DFT results

Formula; Symmetry; Case; Theory; Remark; Result
Nb4InC2Se; P-6m2; (11-20) surface, 4.8 Å film; HSEsol; doubtful: it includes the strain energy of another functional's geometry; surface energy γ 2.2 J/m^2
Ti₃Bi; Pm-3n; -; DFT-LDA; -; density of states within about 0.4 eV of the Fermi energy 1.545 states/eV per atom
C11b Ti₂Pd; -; lanthanum dopant on a titanium site, 25% La doping; optB88-vdW; -; density of states within about 0.4 eV of the Fermi energy 1.224 states/eV per atom
HfTi3Si2C6; P3m1; -; mTASK; -; "calculated largest spacing between adjacent energy levels near the Fermi level 1.510 eV; calculated electronic gap between occupied and empty levels 1.510 eV"
Cd₅Zn₂S₇; Cm; neutral vacant sulfur site (site 4 of 7), supercell of 28 atoms; HSE06 hybrid DFT; -; "calculated largest spacing between adjacent energy levels near the Fermi level 2.301 eV; calculated electronic gap between occupied and empty levels 2.301 eV"
ZrV2B2; I4/mmm; (100) surface, 6.8 Å film; DFT (PBEsol); -; "nearest-neighbor distance averaged over all atoms 2.072 Å; slab thickness d between the centres of the outermost atoms 5.098 Å; smallest interatomic separation 1.689 Å"
HgZn2S2Te; P3m1; Sb substituting for Te (next to 4 Zn), 1 in 8; r2SCAN+rVV10; doubtful; "total spin magnetic moment of the cell 0.336 μB; largest local spin magnetic moment μ_spin 0.079 μB"
B19 VPt; -; (001) slab, t_film = 19.0 Å; MEAM (force field); -; surface energy γ 2.4 J/m^2
LiGaS2; I-42d; -; HSE06 hybrid DFT; -; electron effective mass 0.35 m_e
La₃Sn₄Bi; I4/mcm; neutral vacant lanthanum site (8-fold site), supercell of 32 atoms; r2SCAN meta-GGA; -; density of states within about 0.4 eV of the Fermi energy 0.478 states/eV per atom
calcium stannate; R-3; (11-20) slab, t_film = 5.5 Å; BLYP; doubtful: it includes the strain energy of another functional's geometry; surface energy γ 0.9 J/m^2
NaAlSi; P4/nmm; neutral aluminum on the sodium site, relative to the pure elements, supercell of 24 atoms; PET-OMat-S (machine-learned potential); -; formation enthalpy 1.4 eV